Formula & Symmetry & Case & Functional & Remark & PAW-sphere p spin population of the atom [electrons] \\
\hline
corundum (aluminium oxide) & - & Ga_Al-Zn_Al, charge +1, spin 1, about C1 symmetry, nucleus: O with 3 Al at 1.89 to 2.03 Å and 1 Zn at 2.23 Å, with the most spin & hybrid DFT (HSE06) & HSE06, which gave the structure, may spread the hole too far & 0.510 \\
HfO2 & Pca21 & N on O's site next to N on O's site, charge -1, spin 1/2, on the O site with 3 Hf at a mean 2.10 Å and the O site with 4 Hf at a mean 2.18 Å, about C1 symmetry, nucleus: O with 3 Hf at 2.02 to 2.16 Å, 2.71 Å from the atom with the most spin & hybrid DFT (HSE06) & this charge is never the stable one; the electron may be partly the host's own & 0.025 \\